Calculated properties

With GGA-PBE, we obtain for a (11-20)-oriented ordered KCl0.5Br0.5 surface in R-3m (4.6 Å film) a surface energy per unit area of 0.2 J m-2.

Calculations on a (11-20)-oriented Ag2AlCu2 surface in R3m (7.0 Å film) with GGA-PBEsol yield a surface energy per unit area of 1.2 J m-2.

Calculations on a (100)-oriented D022 Al3Ti surface in I4/mmm (7.6 Å film) with EAM (force field) yield a surface energy per unit area of 1.0 J m-2.

Calculations on the (10-10) surface of TiMoN2 in P-3m1 (4.9 Å film) with PET-MAD-S 1.6 (machine-learned potential) yield a surface energy per unit area of 2.0 J m-2.

With GGA-PBE, we obtain for a (11-20)-oriented CoRh surface in P-6m2 (9.3 Å film) a surface energy per unit area of 2.3 J m-2.

With PET-MAD-S 1.6 (machine-learned potential), we obtain for a (11-20)-oriented AgCoSb2Y2 surface in R3m (4.6 Å film) a surface energy per unit area of 1.1 J m-2.

With GGA-PBEsol, we obtain for the (001) surface of rock-salt AlAs in Fm-3m (13.1 Å film) a surface energy per unit area of 0.5 J m-2.

Calculations on a (001)-oriented B20 NiSi surface in P2_13 (4.5 Å film) with CHGNet 0.3.0 (machine-learned potential) yield a surface energy per unit area of 0.7 J m-2.

With PBE+D3(BJ), we obtain for a (010)-oriented monoclinic HNaO surface (8.4 Å film) (remark: doubtful: it includes the strain energy of another functional's geometry) a surface energy per unit area of 0.6 J m-2.

With r²SCAN, we obtain for a (100)-oriented Al4Ni3Pt surface in Cmmm (11.6 Å film) (remark: doubtful: it includes the strain energy of another functional's geometry) a surface energy per unit area of 2.3 J m-2.

With RPBE, we obtain for a (010)-oriented NiSi3TiZr surface in Amm2 (7.4 Å film) (remark: doubtful: it includes the strain energy of another functional's geometry) a surface energy per unit area of 1.6 J m-2.

With GGA-PBEsol, we obtain for a (10-10)-oriented AuPt surface in R-3m (6.5 Å film) a surface energy per unit area of 1.6 J m-2.

Calculations on a (11-20)-oriented CGePb2 surface in R3m (6.6 Å film) with DFT-LDA (remark: doubtful: it includes the strain energy of another functional's geometry) yield a surface energy per unit area of 1.1 J m-2.

Calculations on a (11-20)-oriented ordered CdS0.5Te0.5 surface in R3m (6.7 Å film) with DFT-LDA yield a surface energy per unit area of 0.4 J m-2.

Calculations on the (110) surface of L10 NiFe in P4/mmm (8.7 Å film) with r²SCAN yield a surface energy per unit area of 2.6 J m-2.

With GGA-PBEsol, we obtain for a (11-20)-oriented AlGaNP surface in P3m1 (3.5 Å film) a surface energy per unit area of 0.5 J m-2.